When hexagonal Ti2CoGa3 (P6_3/mmc) is calculated with DFT (PBEsol), the net moment is 0.3 μB per atom.